crystal; space group; case; functional; remark; result; lab value
intermetallic MnCo2Zn4; R-3m; -; r2SCAN; doubtful: the cells may differ in a second way, such as a distortion that only some of them made, so their differences needn't come from the stated change; volume 12.9 Å³/atom; -
cesium chloride CsCl2; C2/m; fixed CsBr2 cell; DD-r2SCANH; -; calculated smallest direct gap 5.879 eV; -
strontium palladium copper germanide SrPdCuGe2; I-4m2; under 12 GPa; PBEsol; -; lowest optical phonon at the zone centre (negative if imaginary) 63.70 cm⁻¹; -
intermetallic Ta2RuAl3; R-3m; -; HSE06; -; calculated band gap 0.00 eV; -
magnesium sulfide MgS; P42/mnm; under 4 GPa; HSE06+BSE; -; refractive index at 589 nm with excitons 2.201; MgS (Fm-3m) at ambient pressure: refractive index 2.271 (at 589 nm, 298 K)
BaRh2Sn; R-3m; -0.75% uniaxial strain along [0001]; PET-OMAD-S (machine-learned potential); -; lowest optical phonon at the zone centre (negative if imaginary) 64.68 cm⁻¹; -
intermetallic AgZnSn; P63mc; -; PBEsol; -; resistivity times mean free path, ρλ (along c) 12.59 10⁻¹⁶ Ω m²; -
V3C2N; Immm; (001)-plane biaxial strain: +1.5%; GFN1-xTB (tight binding); -; volume 8.8 Å³/atom; -
InAl2P2Bi; Cm; -; HSE06; -; calculated band gap 1.13 eV; -
potassium thallium indium fluoride KTlIn2F4; Pm; -; PBEsol; -; "hole mass (harmonic mean over directions) 0.311 m_e; shear modulus (Hill average) 9.91 GPa; Young's modulus (Hill average) 25.82 GPa; highest zone-centre vibration of the computed cell 279.1 cm⁻¹; Poisson's ratio (Hill average) 0.302; longitudinal speed of sound in a polycrystal 2.439 km/s"; -
Ta2Nb2CN; P3m1; -; vdW-DF3-opt1; -; volume 13.6 Å³/atom; -
magnesium hafnium nitride MgHfN2; I41/amd; uniaxial strain ε = +2.4% along [100]; PET-OMat-S (machine-learned potential); -; volume 11.4 Å³/atom; -
SrPbFeBiO6; F-43m; -; PBEsol; not the ground state; net moment 0.29 μB/atom; -
intermetallic Nb5W; C2/m; -; revTPSS; -; calculated band gap 0.00 eV; -
HfSiS4; I41/amd; -; r2SCAN+D3(BJ); -; static permittivity 13.6; -
Al5P3Sb2; R3m; -; evGW@r2SCAN; -; calculated band gap 0.95 eV; -